| compound | space group | case | method | remark | result |
|---|---|---|---|---|---|
| GeNi3Sn | Pmma | - | RPBE | −1.05 eV and −0.84 eV on other faces | DFT (RPBE) adsorption energy for Cl* -0.73 eV |
| N5Ti4 | I4/m | slab: large | RPBE | −0.98 eV on another face | DFT (RPBE) adsorption energy for Cl* -0.64 eV |
| orthorhombic MgSiN2 | Pna21 | (100) surface, slab: large | RPBE | - | DFT (RPBE) adsorption energy for Cl* -1.16 eV; DFT-RPBE OH adsorption energy -0.98 eV; relative adsorption energy Ead(Cl) − Ead(OH) at the RPBE level -0.18 eV |
| Hf4N5 | I4/m | - | RPBE | −2.16 eV on another face | DFT (RPBE) adsorption energy for Cl* -1.77 eV |
| zinc-blende AlAs | F-43m | (110) surface | RPBE | - | DFT (RPBE) adsorption energy for Cl* -0.39 eV |
| CoGeO4 (100) | Cmmm | - | RPBE | - | DFT (RPBE) adsorption energy for Cl* 0.75 eV |
| AlTiZn2 (111) | P4/mmm | - | RPBE | - | DFT (RPBE) adsorption energy for Cl* -1.65 eV; DFT-RPBE OH adsorption energy -1.22 eV; relative adsorption energy Ead(Cl) − Ead(OH) at the RPBE level -0.43 eV |
| CuMgZn (010) | Imma | - | RPBE | - | DFT (RPBE) adsorption energy for Cl* -1.63 eV; DFT-RPBE OH adsorption energy -1.27 eV; relative adsorption energy Ead(Cl) − Ead(OH) at the RPBE level -0.37 eV |
| ZrZn2Al | P4/mmm | (001) surface | RPBE | - | DFT (RPBE) adsorption energy for Cl* -1.73 eV; DFT-RPBE OH adsorption energy -1.25 eV; relative adsorption energy Ead(Cl) − Ead(OH) at the RPBE level -0.48 eV |